DFT results

trigonal Zr3Mn8Zn (space group P3m1, No. 156) / r²SCAN / theoretical energy band gap 0.00 eV
monoclinic Na2Mn2Si2O7 (space group P21/c, No. 14) / HSE / theoretical energy band gap 3.90 eV
monoclinic NaPuCl5 (space group C2/c, No. 15) / r2SCAN+U / theoretical energy band gap 1.34 eV
K4Na3AgCl8 (space group R-3m) / HSE / theoretical energy band gap 5.00 eV
cubic K4AgMg3F12 (space group Im-3m, No. 229) / r²SCAN / theoretical energy band gap 0.66 eV
tetragonal V5Zn2 (space group I4/mmm, No. 139) / r²SCAN / theoretical energy band gap 0.00 eV
rhombohedral Mn3Cr3Se8 (space group R-3m, No. 166) / HSE / theoretical energy band gap 0.00 eV
Rh7IrPt4 (space group P-3m1) / HSE / theoretical energy band gap 0.00 eV